Calculated properties

| crystal | system | functional | remark | result |
|---|---|---|---|---|
| V_Si near the interface of SiO₂ on the polar faces of 4H-SiC | 6.4 Å into the 4H-SiC from interface 2, the C face, (000-1), of 4H-SiC against SiO2, at a site bonded to 4 C, Fermi level at the VBM of 4H-SiC, against Si | r2SCAN | one site in one model; the defect moves or rebonds away from this site; a broken-symmetry spin state; not checked against measurements | ΔEf, charge state 0 7.43 eV |
| PH adsorbed on Si-terminated IrSi(011) (axes b < a < c) | - | optB88-vdW//rev-vdW-DF2 | the same calculation in rev-vdW-DF2 missed its lab check | E_f (vs. PH₃(g), H₂(g)) -1.15 eV |
| interstitial Cl in amorphous In-Ga-Zn oxide (In:Ga:Zn = 1:3:2) | at a site where it rests at charge -1 as a chloride ion, with Cl bonded to Ga at 2.39 Å, Zn at 2.49 Å, Zn at 2.64 Å, Fermi level at the conduction band minimum, against ½Cl2 | HSE06 (relaxed in HSE06) | a learned potential made the glass; not checked against measurements; one site in one model | ΔEf (charge -1) -1.07 eV |
| adsorbed SiHOC(CH₃)(CHC(CH₃)(O)) on Ru(101̄5) | - | RPBE//rev-vdW-DF2 | the same calculation in rev-vdW-DF2 missed its lab check; a bond is so stretched that an adsorbate may be little more than its pieces; some starts fell apart, so it may be short-lived | E_f (vs. CH₄(g), H₂O(g), SiH₄(g), H₂(g)) 3.85 eV |